Computed values

1. LaScPd4 (Cmcm): r²SCAN partial DOS of La 5d states at EF per eV and La atom 0.54, partial DOS of La 4f states at EF per eV and La atom 0.071, partial DOS of Sc 3d states at EF per eV and Sc atom 0.43, partial DOS of Pd 4d states at EF per eV and Pd atom 0.075